r2SCAN+rVV10 gives the ligand transfer O* + COF2 → O-COF* + F*, which hands F to a top Hf atom (originally bonded to 5 O) on a-HfO2 surface, no adsorbates (1.19 nm² cell) (remark: one patch of a glass that a learned potential made) a bond distance of the new F–Hf bond in the final state of 1.91 Å and a bond distance of the new C–O bond in the final state of 1.28 Å.